Computed values

According to transition-state theory on optB88-vdW//r2SCAN+rVV10, (cyclopentadienyl)tris(dimethylamido)hafnium adsorbed on chlorinated monoclinic HfO2(-111), with 2.3 terminal Cl and 6.9 bridging Cl per nm² (1.31 nm² cell, gas at 10 Pa) (remark: not checked against measurements; includes the strain of a crowded layer) has a log10 θ_eq of the intact molecule at 250 °C, neglecting reactions of -6.9.